When the (110) surface of CoCrP2 (space group Pmc21) (8.2 Å film) is calculated with r²SCAN+rVV10, the electronic density of states near the Fermi level (within about 0.2 eV) is 0.465 states/eV per atom, the near-EF spin polarization is -28.77 % and the maximum local spin moment is 2.502 Bohr magnetons.
We ran r²SCAN on PtGaGe (space group F-43m, No. 216) and found that its electronic density of states near the Fermi level (within about 0.2 eV) is 0.317 states/eV per atom and its avg. Fermi velocity vF is 9.688 10⁵ m/s.
We ran PBEsol on ScRhCu2 (space group I4/mmm) and found that its electronic density of states near the Fermi level (within about 0.2 eV) is 0.310 states/eV per atom, its avg. Fermi velocity vF is 4.635 10⁵ m/s, its G_VRH is 65.50 GPa, its Young's modulus (Voigt–Reuss–Hill average) is 171.9 GPa, its C11 is 210.6 GPa and its C12 is 144.2 GPa.
We ran LDA on the (11-20) facet of NiCu2Al (space group R3m, No. 160) (3.9 Å film) and found that its electronic density of states near the Fermi level (within about 0.2 eV) is 0.789 states/eV per atom.
When the (10-10) facet of MgGdAg (space group P-62m, No. 189) (13.2 Å film) is calculated with PBEsol (remark: not the ground state), the electronic density of states near the Fermi level (within about 0.2 eV) is 1.862 states/eV per atom and the near-EF spin polarization is -41.92 %.
We ran BEEF-vdW on WPt4Cu3 (space group I4/mmm, No. 139) and found that its electronic density of states near the Fermi level (within about 0.2 eV) is 0.534 states/eV per atom.
We ran r²SCAN on the (100) surface of LaYbO3 (space group Pnma) (9.0 Å film) (remark: 4f levels left out) and found that its electronic density of states near the Fermi level (within about 0.2 eV) is 1.722 states/eV per atom.
We ran HSE06 on the (001) facet of EuNiSi2 (space group Cmcm, No. 63) (4.0 Å film) (remark: not the ground state) and found that its electronic density of states near the Fermi level (within about 0.2 eV) is 0.377 states/eV per atom, its near-EF spin polarization is -6.62 % and its maximum local spin moment is 6.973 Bohr magnetons.